{"compound": "low-density amorphous InGaZnO4 (4.75 g/cm³)", "system": "O atom (bonded to 2 In and 1 Ga; to 2 In and 2 Ga without the defect; 1.58 Å from the defect) at interstitial H (charge -1; as a hydroxyl; nearest metals Ga at 2.4 Å, In at 2.5 Å, In at 2.6 Å, In at 2.8 Å and Ga at 3.0 Å)", "method": "LAK on r2SCAN geometries", "remark": "such values missed their lab check; a learned potential made the glass; it may ionize in a larger cell; metals trap two of the electrons, and in HSE06 such forms are almost never as stable as charge +1", "¹⁷O QCC (C_Q) [MHz]": 4.15}